Computed values

Sc5ZrAu4 (P4/mmm), (110) surface, 4.7 Å film by HISS => theoretical band gap 0.00 eV